interstitial H near the interface of pseudomorphic Ge on Si(001), 6.8 Å into the Si from interface 1, bonded to 2 Si at charge +1, bonded to 1 Si at charge -1
functional: HSE
remark: one site in one model; this method missed its lab check
Fermi contact coupling of 29Si at the atom carrying the most spin, charge state 0: -114.4 MHz

O vacancy with extra H near the Si(001)/SiO<sub>2</sub> interface, model 3, z = 0.3 Å into Si, with z = 0 at interface 1
functional: HSE
remark: one site in one model; this method missed its lab check
Fermi contact coupling of 29Si at the atom carrying the most spin, charge state 0: -361.3 MHz

interstitial H near the interface of pseudomorphic Si on Si0.75Ge0.25(001), 4.1 Å into the Si from interface 1, bonded to 2 Si at charge +1, bonded to 1 Si at charge -1
functional: HSE
remark: one site in one model; this method missed its lab check
Fermi contact coupling of 29Si at the atom carrying the most spin, charge state 0: -117.5 MHz

a Si vacancy near the interface of SiO2 on Si0.5Ge0.5(001) strained to Si, 4.9 Å into the Si0.5Ge0.5 from interface 1, at a site bonded to 2 Ge + 2 Si
functional: HSE
remark: one site in one model; this method missed its lab check
Fermi contact coupling of 29Si at the atom carrying the most spin, charge state +1: -323.9 MHz